Formula  Symmetry  Case  Method  Remark  Result
HfSe₂ (hafnium(IV) selenide)  No. 62  -  DFT-LDA  -  formation energy -1.2 eV/atom
CdMnTe₂  No. 8  -  DFT (PBEsol)  -  mean electron effective mass 1.18 m_e
Ca₄Pd₃Zn  No. 25  -  DFT-LDA  -  density of states within about 0.2 eV of the Fermi level 0.487 states/eV per atom
VSe  P63/mmc  -1% biaxial strain in the (0001) plane  DFT (r2SCAN)  not the ground state  strain normal to the (0001) plane 0.788 %
LiLa2O3H  Immm  -  AM05  doubtful: the k-points may have missed a band edge, or a crossing of bands  calculated band gap 1.9 eV
C10H10Br4N2Pt  C2/m  +3% shear strain between [001] and [010]  r2SCAN+D3(BJ)  doubtful  hole mass (harmonic mean over directions) 3.222 m_e
GeIn₆Sr₂  No. 164  -  MACE-MPA-0 (machine-learned potential)  -  shear modulus (Hill average) 7.73 GPa; Young's modulus (Hill average) 21.53 GPa; elastic constant C11 41.56 GPa; elastic constant C12 29.10 GPa; elastic constant C13 28.92 GPa; elastic constant C33 45.69 GPa
BaHg₄Y₂  No. 71  -  DFT (r2SCAN)  -  volume 28 Å³/atom
Cr₈Ru  No. 139  -  GAM  -  density of states within about 0.2 eV of the Fermi level 1.011 states/eV per atom
WCl₆ (tungsten(VI) chloride)  No. 148  -  HSE06+D3  -  calculated smallest direct gap 2.868 eV; hole mass (harmonic mean over directions) 4.390 m_e
LaBiO4  C2/c  -1% uniaxial strain along [010]  MACE-MPA-0 (machine-learned potential)  -  energy relative to the unstrained cell 0.545 meV/atom; uniaxial stress, positive in tension -1.150 GPa
Au₂CdS₃SiTe  No. 8  -  hybrid DFT (HSE06)  -  volume 24 Å³/atom